DFT results

* AlN(0001) with 3/4 ML of F (1 ML = one per top-layer Al atom), N atom (bonded to 2 C and Hf, and to Al of the surface; one of 2 alike) of intact adsorbed Hf(NMe2)4, coverage 1.00 per nm²: r²SCAN on r²SCAN+rVV10 geometries (remark: the slab has an unscreened polarization field; partly dissociated, with a bond stretched by over 18%; a bond of the surface opens) atoms-in-molecules (AIM) charge on N in the ground state -1.42 e, Bader charge of N with the core hole (hole charge included) -1.27 e, core-hole-induced increase in the adsorbate's Bader electron count (overestimates CT) 0.16, range of initial-state N 1s core-level shifts among like atoms (max − min) 0.09 eV